| formula | symmetry | theory | remark | theoretical bandgap energy [eV] |
|---|---|---|---|---|
| CaHg₃Se₄ | #215 | r2SCAN+rVV10 | - | 0.44 |
| PdGe2 | Pnnm | DFT-r2SCAN | - | 0.00 |
| PtGeS | #29 | DFT-r2SCAN | - | 1.04 |
| Ca₄Nb₆O₁₉ | #197 | DFT-HSE06 | - | 3.53 |
| BaBS₃ | #1 | r2SCAN+rVV10 | - | 1.86 |
| Nd₂Mn₄Ir₁₃ | #160 | DFT-r2SCAN | 4f levels left out | 0.00 |
| InAlSe₃ | #169 | DFT-HSE06 | - | 2.63 |
| Y₂Sc₃Rh₂ | #12 | DFT-PBEsol | - | 0.00 |